Calculated properties

Q: What does optB88-vdW//rev-vdW-DF2 give for the reaction Rh(acac)(cod)* → Rh(cyclo[CCH2CH2CHCHCH2CH2CH])(acac)* + H* on Rh(211) precovered with 11.2 B per nm² (1.78 nm² cell, acac: acetylacetonate, cod: 1,5-cyclooctadiene) (remark: the same calculation in rev-vdW-DF2 missed its lab check on clean surfaces' barriers; the surface itself rearranges)?
A: The activation energy from the adsorbed reactant is 0.75 eV.

Q: What does r2SCAN+rVV10//rev-vdW-DF2 give for the splitting of surface-bound N$_{2}$H$_{4}$ into surface-bound NH$_{2}$NH and H on the iridium (211) surface already carrying 1.6 ethylcyclopentadienyl ligands per square nanometer (1.82 nm² surface supercell) (remark: the same calculation in rev-vdW-DF2 missed its lab check on clean surfaces' barriers)?
A: The activation energy from the adsorbed reactant is 0.60 eV and the reverse activation energy relative to the separately adsorbed products is 1.40 eV.